First-principles data

[ωB97X-D3(BJ)] gaseous ZnClBr⁻, doublet, anion of: bromochlorozinc: R_Zn–Cl = 2.274 angstrom, R_Zn–Br = 2.429 angstrom, bond angle ∠(Br–Zn–Cl) = 117 °
[ωB97X-D3(BJ)] abstraction ZnCl₂(g) + SiH₃(g) → ZnCl(g) + SiH₃Cl(g): length of the reacting Zn–Cl bond in the first reactant = 2.08 angstrom, Zn–Cl Mayer bond order in the first reactant (reacting bond) = 1.10, first reactant's Hirshfeld charge on zinc = 0.56 e
[ωB97X-D3(BJ)] initial complex of CuCl with Zn(C₂H₅)₂ on the gas-phase ligand-exchange pathway to Cu(C₂H₅) + Zn(C₂H₅)Cl, S = 0: Zn–Cl separation for the bond created by the reaction = 3.90 angstrom, MBO(Zn–Cl) for the bond formed during the reaction = 0.06
[ωB97X-D3(BJ)] transition state for the gas-phase ligand-exchange reaction VOCl₃ + Zn(C₂H₅)₂ → VO(C₂H₅)Cl₂ + Zn(C₂H₅)Cl, on the singlet potential energy surface: distance between the Zn and Cl atoms of the bond being made = 2.82 angstrom, MBO(Zn···Cl) for the bond being formed = 0.12
[ωB97X-D3(BJ)] gaseous ZnCl2(thf)⁻, doublet, anion of: dichloro(tetrahydrofuran)zinc: distance from the zinc centre to a ligand chlorine atom = 2.312 angstrom, R_Zn–O = 2.498 angstrom, θ(Cl–Zn–Cl) = 112 °, minimum Cl-Zn-O angle = 93 °, max. bond angle Cl-Zn-O = 94 °
[ωB97X-D3(BJ)] gaseous ZnCl(hmds)⁺, doublet, cation of: (bis(trimethylsilyl)amido)chlorozinc: R_Zn–Cl = 2.059 angstrom, R_Zn–N = 1.886 angstrom, bond angle ∠(Cl–Zn–N) = 180 °
[ωB97X-D3(BJ)] exchange reaction ZnCl₂(g) + Si₂H₆(g) → ZnHCl(g) + SiH₃SiH₂Cl(g): length of the reacting Zn–Cl bond in the first reactant = 2.08 angstrom, Zn–Cl Mayer bond order in the first reactant (reacting bond) = 1.10, first reactant's Hirshfeld charge on zinc = 0.56 e, d(Si–H) of the reacting bond in the second reactant = 1.49 angstrom, Mayer bond index for the Si-H bond that reacts in the second reactant = 0.95, Hirshfeld partial charge on Si at the reaction site of the second reactant = 0.2 e
[PBE0-D3(BJ)] gaseous ZnCl(dmae), dmae: 2-dimethylaminoethoxo: R(Zn-Cl), central atom-ligand = 2.109 angstrom, R(Zn-O), central atom-ligand = 1.821 angstrom, R(Zn-N), central atom-ligand = 2.155 angstrom, intrinsic atomic orbital charge on the central Zn = 1.40 e, Bader charge of the central Zn atom = 1.17 e
[ωB97X-D3(BJ)] initial complex of ScCl₃ with Zn(C₂H₅)₂ on the gas-phase ligand-exchange pathway to Sc(C₂H₅)Cl₂ + Zn(C₂H₅)Cl, S = 0: Zn–Cl separation for the bond created by the reaction = 2.64 angstrom, MBO(Zn–Cl) for the bond formed during the reaction = 0.24
[ωB97X-D3(BJ)] post-reaction complex for the gas-phase ligand metathesis SnCl₂ + Zn(C₂H₅)₂ → Sn(C₂H₅)Cl + Zn(C₂H₅)Cl, S = 0: Zn–Cl separation for the bond created by the reaction = 2.32 angstrom, MBO(Zn–Cl) for the bond formed during the reaction = 0.56
[ωB97X-D3(BJ)] the transition state of the gas-phase silylation ZnCl2 + SiH4 → Zn(SiH3)Cl + HCl, singlet path: d(Zn–Cl) of the breaking bond = 2.39 angstrom, order of the breaking zinc-chlorine bond from Mayer analysis = 0.56, d(H–Si) of the breaking bond = 1.92 angstrom, order of the breaking hydrogen-silicon bond from Mayer analysis = 0.29, distance between the Zn and Si atoms of the bond being made = 2.51 angstrom, MBO(Zn···Si) for the bond being formed = 0.64
[ωB97X-D3(BJ)] gaseous ZnCl2, name: zinc dichloride: distance from the zinc centre to a ligand chlorine atom = 2.083 angstrom, θ(Cl–Zn–Cl) = 180 °
[ωB97X-D3(BJ)] gaseous ZnCl⁻, singlet, anion of: zinc monochloride: R_Zn–Cl = 2.480 angstrom
[ωB97X-D3(BJ)] gaseous ZnCl(OH)⁻, doublet, anion of: chloro(hydroxo)zinc: R_Zn–Cl = 2.319 angstrom, R_Zn–O = 1.895 angstrom, bond angle ∠(Cl–Zn–O) = 113 °